Computed values

[DFT (LDA)] wurtzite AlN with 16.7% Zn and 16.7% Zr on the cation sublattice, Al32Zn8Zr8N48 SQS (one configuration), (0001) film strained biaxially by +1%, homogeneous +P to -P or reverse switching through the layered hexagonal structure (remark: the same calculation in r2SCAN+rVV10 missed its lab check; real films switch at far lower fields): intrinsic switching field from the maximum slope of the energy path, forward = 21.4 MV/cm, intrinsic E_c from the steepest slope of the path (backward) = 21.1 MV/cm
[r²SCAN on HSE06 geometries] HfSiO4 in I41/amd, Y on Hf's site next to interstitial H, charge -1, spin 1/2, about C1 symmetry, nucleus: Si with 4 O at 1.62 to 1.65 Å, 1.87 Å from the atom with the most spin (remark: this charge is never the stable one; the isotropic part lacks core polarization): A_iso(²⁹Si) = 27.0 MHz, anisotropic part b of the silicon-29 hyperfine interaction (where A∥ = a + 2b) = -1.57 MHz
[DFT (r2SCAN)] amorphous In-Ga-Zn oxide (In:Ga:Zn = 1:3:2), In atom (bonded to 5 O and 1 H; to 5 O without the defect; 2.29 Å from the defect) at interstitial H (charge -1; as H on metal; nearest metals In at 1.8 Å, In at 2.3 Å, Ga at 2.4 Å, Ga at 2.7 Å and Ga at 3.1 Å) (remark: such values missed their lab check, which had only other elements; a learned potential made the glass; usually not the lowest form at this charge; includes a lasting rearrangement of the glass): quadrupole coupling constant C_Q of ¹¹⁵In = 218 MHz, η (EFG) = 0.81
[r²SCAN+rVV10] OH/H-terminated Ge(100)-(2×1) (one of each per dimer, all OH on the same side of the dimer row), band of the O-H stretch of weakly hydrogen-bonded OH bonded to Ge (2 modes per cell) at the reacting site after the step O-H* + SiMe3(NMe2) → O-SiMe3* + HNMe2, in-plane cell area of 1.3 nm² (remark: the product may have lower forms): harmonic frequency ω seen with the IR field perpendicular to the surface plane = 3675 1/cm, harmonic vibrational wavenumber for polarisation in the surface plane = 3669 1/cm
[r²SCAN on HSE06 geometries] zinc-blende GaAs in F-43m, Si on As's site next to a vacancy of Ga, charge -1, spin 1/2, about Cs symmetry, nucleus: Ga with 4 As at 2.45 to 2.47 Å, 2.46 Å from the atom with the most spin (remark: this charge is never the stable one): ∫(ρ↑ − ρ↓) dV over the atom's Voronoi cell = 0.010 electrons
[DFT (r2SCAN)] non-crystalline In-Zn oxide of metal composition In:Zn = 2:1, O atom (bonded to 2 In and 1 Zn; 2.90 Å from the defect) at interstitial H (charge -1; as H on metal; nearest metals In at 1.7 Å, Zn at 1.8 Å, In at 2.1 Å, In at 3.3 Å and In at 3.4 Å) (remark: not checked against measurements; a learned potential made the glass; usually not the lowest form at this charge; without the cell's charged background, about 0.2 eV higher per unit of positive charge; with the core hole its sign may differ): initial-state O 1s core-level binding energy shift relative to the O average in the defect-free film = 0.18 eV, initial-state contribution to the O 1s binding energy shift, referenced to the same atom with no defect present = 0.11 eV
[r²SCAN molecular dynamics] InP in F-43m, recoiling P atom, bonded to 4 In, 144-atom cell at 0 K, kicked about 3° off [111], 68° from pointing at a bonded neighbour, on a line that passes 2.2 Å from the In atom 4.4 Å ahead, one trajectory after a recoil of 9.09 eV: t(E_pot,max) = 67.4 fs, displacement of the primary knock-on atom from its lattice site at maximum potential energy = 3.15 Å, minimum In–In pair separation r_min attained in the simulation box = 2.59 Å, In–P distance of closest approach in the simulation cell = 2.30 Å, minimum P–P pair separation r_min attained in the simulation box = 1.94 Å
[harmonic transition-state theory on optB88-vdW//rev-vdW-DF2] reaction Ru(C6H6)(tmm)* → Ru(CH2C(CH)CH2)(C6H6)* + H* on Ru(0001) precovered with 10.1 O per nm², 1.59 nm² cell, tmm: trimethylenemethane (remark: the same calculation in rev-vdW-DF2 missed its lab check on clean surfaces' barriers; may be too fast, as any rise to the separated fragments isn't counted): lg(k_fwd/s⁻¹) at 200 °C = 2.6, lg(k_fwd/s⁻¹) at 300 °C = 4.5, lg(k_fwd/s⁻¹) at 400 °C = 5.8
[hybrid DFT (HSE06)] zinc-blende aluminum arsenide in F-43m, interstitial C (C_{i}) diffusion, path: the lowest for long-range travel, charge -2 (remark: a rival form or path lies close; not checked against measurements): migration volume ΔV_m = ∂E_m/∂P = 6.8 Å³, lowest slope of migration energy vs. tensile biaxial strain in the (001) plane among hop orientations = -40 meV/%, dE_m/dε for in-plane biaxial strain, (001) plane (ε > 0 in tension, max. over orientations) = -30 meV/%, lower limit over orientations of the slope of hopping barrier versus tensile strain, uniaxial loading along [110] = -33 meV/%, maximum strain derivative of the migration barrier over orientations, uniaxial stress along [110] (tensile strain positive) = -5 meV/%
[RPBE on r²SCAN geometries] Bi atom inserted into amorphous W50Si20N30, initially placed in the largest voids and relaxed, averaged over sites (remark: the same calculation in r2SCAN missed its lab check; a learned potential made the glass; other atoms move most in some hops; some hops don't start from their lowest state; some hops end in hardly any well; single hops understate the barrier to diffusion): single-hop diffusion barrier, easiest hop = 2.33 eV, E_sol(TS) of the lowest-barrier hop, ref. bulk Bi = 4.72 eV
[hybrid DFT (HSE06)] wurtzite GaN with 12.5% Mg and 4.17% W on the cation sublattice, stress-free, Ga40Mg6W2N48 SQS supercell, one configuration (remark: not checked against measurements): lattice constant a = 3.223 Å, c-axis lattice constant = 5.197 Å
[optB88-vdW//rev-vdW-DF2] AlHI2 on the Al-terminated (10-11) surface of Ni2Al3 (remark: the same calculation in rev-vdW-DF2 missed its lab check): E_ads (negative if bound) = -2.78 eV, ΔE_f (vs. Al(s), HI(g), H2(g)) = -4.41 eV